formula; system; functional; remark; result
an O vacancy near the interface of SiO2 on the polar faces of 4H-SiC; 2.6 Å into the amorphous SiO2 from interface 1, the Si face, (0001), of 4H-SiC against SiO2; TASK; "one site in one model; the same calculation in HSE06 missed its lab check"; thermodynamic charge-state transition energy (+2/0) measured from the valence band top of 4H-SiC 0.22 eV
O at an interstitial site near the interface between (0001)-oriented 4H-SiC and its Al2O3 overlayer; 0.4 Å into the amorphous Al2O3 from interface 2, the C face, (000-1), of 4H-SiC against Al2O3, bonded to 3 Si at charge +2, bonded to 2 Al + 1 C at charge -2; hybrid DFT (HSE06); "one site in one model; includes a wider rearrangement of the stack; the defect moves or rebonds away from this site; its depth differs with its charge; this method missed its lab check"; "thermodynamic charge-state transition energy (+2/-2) measured from the valence band top of 4H-SiC 1.21 eV; E_CBM − ε(+2/-2) in 4H-SiC 1.92 eV; Fermi level above the amorphous Al2O3 VBM at which charge states +2 and -2 have equal formation energy 3.63 eV; trap depth below the conduction band of amorphous Al2O3, +2/-2 transition 1.81 eV"